| crystal | case | theory | remark | transition level above valence band of Ge (-1/-2) [eV] | transition level below conduction band of Ge (-1/-2) [eV] | transition level above valence band of amorphous GeO2 (-1/-2) [eV] | transition level below conduction band of amorphous GeO2 (-1/-2) [eV] |
|---|---|---|---|---|---|---|---|
| Ge monovacancy near the interface between GeO₂ and Ge(001) | d = 3.5 Å into Ge from interface 1, 4 bonded Ge neighbours | hybrid DFT (HSE06) | one site in one model; a nearby site is lower; a lower state of another sort isn't counted; not converged with the cell's size; this method missed its lab check | 0.23 | 0.43 | 3.77 | 1.41 |